{"compound": "Cl-passivated Si(111) (one Cl per top Si atom) in which 5.2 Cl/nm² have been swapped for F", "system": "1.15 nm² cell", "method": "r2SCAN+rVV10", "mean QTAIM (Bader) atomic charge of added F bonded to 1 Si [e]": -0.87, "average F-Si distance for added F with 1 bonded Si neighbors [Å]": 1.603}
{"compound": "initially bare anatase TiO2(101), after replacing 0.9 O per nm² by 2 Cl each", "system": "1.16 nm² cell", "method": "r2SCAN+rVV10", "mean QTAIM (Bader) atomic charge of added Cl bonded to 2 Ti [e]": -0.60, "average Cl-Ti distance for added Cl with 2 bonded Ti neighbors [Å]": 2.466}